Computed values

kermesite (Sb2OS2) in P-1, S on O's site, site 2i at 0.07 0.91 0.07 by DD-RSH-CAM (remark: further charges may be stable) => transition level above valence band (+4/+2) 0.86 eV, transition level below conduction band (+4/+2) 1.31 eV, transition level above valence band (+2/0) 1.09 eV, transition level below conduction band (+2/0) 1.08 eV
BaPdTeO₆ in P312, holmium substituting for palladium by r²SCAN with HSE06 band edges (remark: further charges may be stable) => unpaired electrons outside 4f shells (charge 0) 1, unpaired electrons outside 4f shells (charge -1) 0.00
Dy₂ZnS₄ in Pnma, lithium substituting for zinc by DD-RSH-CAM (remark: further charges may be stable; 4f levels left out) => transition level above valence band (+1/-1) 0.56 eV, transition level below conduction band (+1/-1) 3.29 eV
Ba₂TiS₄(001) slab in P2₁/m, terminated by Ba over S, from the bulk band edges by r²SCAN+rVV10 => electron affinity 2.0 eV
ordered Cd₀.₈Zn₀.₂S in R3m, chromium substituting for zinc by r²SCAN with HSE06 band edges (remark: further charges may be stable) => emission width at 300 K (electron capture at charge +1) 0.39 eV
La₃B₂N₄ in Immm, neutral missing nitrogen atom, in the nitrogen-rich limit by r²SCAN => unrelaxed formation energy 3.47 eV
Zr₃Ru₄Sb(011̄2) slab in R3̄m, terminated by half a plane of Zr over 2 Ru by r²SCAN => surface energy 1.9 J/m²
low clinoenstatite magnesium metasilicate, antisite silicon on the magnesium sublattice, crystallographic site 4e, x/a = 0.24, y/b = 0.01, z/c = 0.46 by r²SCAN with HSE06 band edges (remark: further charges may be stable) => transition level above valence band (+2/+1) 3.99 eV, transition level below conduction band (+2/+1) 2.73 eV, transition level above valence band (+1/0) 4.53 eV, transition level below conduction band (+1/0) 2.19 eV